DFT results

1. HgSbS3 [Cmc2_1]: rVV10 density ρ 5.672 g/cc, average distance from each atom to its closest neighbor 2.549 Å, unit-cell parameter a 3.892 Å, lattice constant b 18.21 Å, unit-cell edge length c 6.914 Å, average distance from the Hg site to its 5 nearest neighbors 2.898 Å
2. MgSc2HfO6 [R-3]: HSEsol calculated smallest direct gap 6.540 eV, m_h* (harmonic average over directions) 2.654 mₑ, isotropic shear modulus μ (Hill approximation) 78.78 GPa, Hill Young's modulus E_H 196.8 GPa, elastic modulus C11 373.9 GPa, elastic modulus C12 125.6 GPa
3. In2Al3P5 [I-4m2]: HSE06 (remark: without LO-TO splitting) ω_max(Γ) 456 cm⁻¹
4. TiMoAuAl [Pmmm]: r2SCAN unit-cell parameter a 3.429 Å, lattice constant b 4.102 Å, unit-cell edge length c 4.428 Å, density ρ 9.805 g/cc, average distance from each atom to its closest neighbor 2.673 Å